Calculated properties

At the DFT-r2SCAN level, the F-43m phase of BAs with S-for-As substitution at 3.12% of the As positions (doping level 1.1×10²¹ cm⁻³) (periodic array of neutral dopants, at the undoped r2SCAN lattice, no spin-orbit coupling) (remark: not checked against measurements) shows a Fermi-surface band velocity as a fraction of the undoped band's, corrected for folding by the dopant superlattice of 0.94, a spectral weight retained by the unfolded band at E$_F$ of 85 %, a site-projected band weight on S (Fermi surface) of 7.7 % and a host band weight on the substitution site before doping (at the Fermi surface) of 1.7 %.